Simulation summary

[optB86b-vdW on r²SCAN geometries] molybdenum mononitride [No. 62], palladium impurity atoms dissolved, chemical potentials bounded by the elemental phases or spontaneous vacancy formation, competing compounds not considered (remark: the same calculation in r2SCAN missed its lab check; the perfect host can distort, which makes this less sure; this route is in doubt): equilibrium activation energy of diffusion by Mo vacancies, from its most stable site (Mo-rich) = 3.62 eV, equilibrium activation energy of diffusion by Mo vacancies, from its most stable site (N-rich) = 2.54 eV
[RPBE on r²SCAN geometries] molybdenum phosphide [No. 187], rhenium impurity atoms dissolved, chemical potentials bounded by the elemental phases or spontaneous vacancy formation, competing compounds not considered (remark: the same calculation in r2SCAN missed its lab check): equilibrium activation energy of diffusion by Mo vacancies, from its most stable site (Mo-rich) = 5.78 eV, equilibrium activation energy of diffusion by Mo vacancies, from its most stable site (P-rich) = 4.53 eV
[PBEsol on r²SCAN geometries] molybdenum monocarbide [No. 187], iron impurity atoms dissolved, chemical potentials bounded by the elemental phases or spontaneous vacancy formation, competing compounds not considered (remark: the same calculation in r2SCAN missed its lab check): equilibrium activation energy of diffusion by Mo vacancies, from its most stable site (Mo-rich) = 9.37 eV, equilibrium activation energy of diffusion by Mo vacancies, from its most stable site (C-rich) = 8.92 eV
[r²SCAN] Mo2C [Pbcn], dissolved Ta, rich limits set by the pure elements or spontaneous vacancies, ignoring other compounds (remark: this method missed its lab check): equilibrium activation energy of diffusion by Mo vacancies, from its most stable site (Mo-rich) = 5.09 eV, equilibrium activation energy of diffusion by Mo vacancies, from its most stable site (C-rich) = 4.83 eV
[PBEsol on r²SCAN geometries] trimolybdenum silicide [No. 223], tin impurity atoms dissolved, chemical potentials bounded by the elemental phases or spontaneous vacancy formation, competing compounds not considered (remark: the same calculation in r2SCAN missed its lab check; this route is in doubt): equilibrium activation energy of diffusion by Mo vacancies, from its most stable site (Mo-rich) = 7.07 eV, equilibrium activation energy of diffusion by Mo vacancies, from its most stable site (Si-rich) = 4.60 eV
[r²SCAN] molybdenum disilicide [No. 139], osmium impurity atoms dissolved, chemical potentials bounded by the elemental phases or spontaneous vacancy formation, competing compounds not considered (remark: this method missed its lab check; may not be converged with the cell's size; this route is in doubt): equilibrium activation energy of diffusion by Mo vacancies, from its most stable site (Mo-rich) = 10.11 eV, equilibrium activation energy of diffusion by Mo vacancies, from its most stable site (Si-rich) = 8.70 eV
[r²SCAN] Mo₃Al [No. 223], beryllium impurity atoms dissolved, chemical potentials bounded by the elemental phases or spontaneous vacancy formation, competing compounds not considered (remark: this method missed its lab check; this route is in doubt): equilibrium activation energy of diffusion by Mo vacancies, from its most stable site (Mo-rich) = 7.25 eV, equilibrium activation energy of diffusion by Mo vacancies, from its most stable site (Al-rich) = 5.54 eV